At the MACE-MPA-0 (machine-learned potential) level, a neutral Hg vacancy in KHgSb (P63/mmc) (24-atom cell, from the pure elements) shows a defect formation energy of 0.44 eV.
At the r2SCAN meta-GGA level, a neutral antimony vacancy defect (5-fold site) in tetragonal Zr2CuSb3 (P-4m2) (24-atom cell, from the pure elements) (remark: doubtful: it includes the strain energy of another functional's geometry) shows a defect formation energy of 2.61 eV.
At the r2SCAN meta-GGA level, a neutral palladium vacancy defect in pyrite palladium diselenide (24-atom cell, Pd-rich) shows a defect formation energy of 0.71 eV.
At the DFT (PBE) level, a neutral Ga vacancy in Sc2InGaN4 (Cmmm) (32-atom cell, from the pure elements) shows a defect formation energy of 4.42 eV.
At the DFT-LDA level, neutral antisite carbon on the nitrogen sublattice in rhombohedral Nb3CN2 (R32) (24-atom cell, from the pure elements) shows a defect formation energy of 2.78 eV.
According to vdW-DF-C09, a neutral tungsten vacancy defect (site 2 of 2) in orthorhombic ordered W0.75Mo0.25Si2 (Cmmm) (36-atom cell, from the pure elements) (remark: doubtful: it includes the strain energy of another functional's geometry) has a defect formation energy of 3.27 eV.
According to r2SCAN meta-GGA, a neutral oxygen vacancy defect in tetragonal IrO2 (iridium oxide) (P42/mnm) (24-atom cell, O-rich) has a defect formation energy of 3.71 eV.
At the r2SCAN meta-GGA level, a neutral germanium vacancy defect (site 1 of 2) in rhombohedral ordered Sn0.2Ge0.2Si0.6 (R3m) (30-atom cell, from the pure elements) (remark: doubtful: it includes the strain energy of another functional's geometry) shows a defect formation energy of 3.96 eV.
According to rVV10, a neutral antimony vacancy defect (site 1 of 4) in monoclinic Sb6SSe4Te4 (Cm) (30-atom cell, from the pure elements) has a defect formation energy of 1.60 eV.
At the DFT-LDA level, neutral antisite zinc on the gallium sublattice in cubic ordered Cd0.5Zn0.5Ga2O4 (F-43m) (28-atom cell, from the pure elements) (remark: doubtful: it includes the strain energy of another functional's geometry) shows a defect formation energy of 2.88 eV.
At the DFT (PBEsol) level, a neutral ruthenium vacancy defect in tetragonal RuWN (P4/nmm) (24-atom cell, from the pure elements) shows a defect formation energy of 1.95 eV.
At the SevenNet-l3i5 (machine-learned potential) level, a neutral N vacancy in VTiCN (R3m) (28-atom cell, from the pure elements) shows a defect formation energy of 1.25 eV.
At the PW91 level, a neutral niobium vacancy defect in rhombohedral NbZrC2 (R-3m) (28-atom cell, from the pure elements) (remark: doubtful: it includes the strain energy of another functional's geometry) shows a defect formation energy of 6.43 eV.
At the r2SCAN+rVV10 level, a neutral oxygen vacancy defect (site 2 of 4) in monoclinic ScYSi2O7 (C2) (33-atom cell, from the pure elements) (remark: doubtful: it includes the strain energy of another functional's geometry) shows a defect formation energy of 6.55 eV.
According to r2SCAN+rVV10, a neutral cadmium vacancy defect (site 2 of 2) in rhombohedral ZnCd6S7 (R3) (28-atom cell, from the pure elements) (remark: doubtful: it includes the strain energy of another functional's geometry) has a defect formation energy of 4.43 eV.
According to DFT (PBE), a neutral O interstitial in In3P2As (I-4m2) (30-atom cell, from the pure elements) has a defect formation energy of -1.40 eV.